Simulation summary

Calculations on GeBi2Te4 (R-3m) (+2% biaxial strain in the (10-10) plane) with rVV10 yield a harmonic average of the effective mass of holes over crystal directions of 0.157 mₑ, a strain energy per atom of 4.862 meV per atom and a mean in-plane stress (negative in compression) of 1.112 GPa.

With r²SCAN, we obtain for the gadolinium molybdenum oxide Gd$_2$MoO$_6$ (I$\bar{4}$2m) a maximum atom-resolved spin moment of 6.754 Bohr magnetons.

With r²SCAN, we obtain for the niobium tungsten boride NbWB$_2$ (P$\bar{1}$) an atomic volume of 10.8 Å3/atom.

Calculations on Gd$_3$S$_2$F$_4$ (I4/mmm) (+3% uniaxial strain along [001]) with HSE yield a total magnetic moment per atom of 2.34 μB/atom.